| Formula | Symmetry | Method | Real relative permittivity (n² − k²) at 633 nm | Imaginary part of the dielectric function at 633 nm |
|---|---|---|---|---|
| LaMg7 | P-6m2, #187 | DFT-r2SCAN | -20 | 17 |
| Zr6CO2 | P-31m, #162 | DFT-r2SCAN | 3.1 | 16 |
| Nb2V3Si | P63/mmc, #194 | DFT-r2SCAN | -4.3 | 31 |
| Zr2Ta3Fe | P63/mmc | DFT-r2SCAN | -3.6 | 27 |
| YSc2Au4Zn | R-3m, #166 | DFT-r2SCAN | -11 | 12 |
| Zr2Ag3Al2 | Cmmm, #65 | DFT-r2SCAN | -3.7 | 23 |
| Sc3Mg3Ag2 | Pmmm, #47 | DFT-r2SCAN | -3.8 | 13 |
| ErIrSn | P-62m, #189 | DFT-r2SCAN | 6.5 | 12 |